gas-phase dissociative electron attachment e⁻ + HiPr-amd → iPr-amd⁻ + H, parent molecule: N,N'-diisopropylacetamidine; B2GP-PLYP-D3(BJ)//ωB97X-D3(BJ) (remark: not checked against measurements); 0 K thermochemical limit for the reaction: 2.11 eV
the gas-phase dissociative electron attachment e⁻ + InMeF(dmp) → InF(dmp) + CH3⁻, dmp: 3-dimethylaminopropyl; ωB97M-V//ωB97X-D3(BJ) (remark: not checked against measurements); 0 K thermochemical limit for the reaction: 2.75 eV
gas-phase ion-pair formation e⁻ + AsCl2(NHtBu) → AsCl2⁻ + NHtBu⁺ (rearranged) + e⁻; PBE0-D3(BJ)//ωB97X-D3(BJ) (remark: not checked against measurements; a ground state's spin is unsure); 0 K thermochemical limit for the reaction: 6.02 eV
gas-phase dissociative electron attachment e⁻ + Ta(O)Me3 → TaMe3⁻ + O; ωB97M-V//ωB97X-D3(BJ) (remark: not checked against measurements; a ground state's spin is unsure); 0 K thermochemical limit for the reaction: 8.32 eV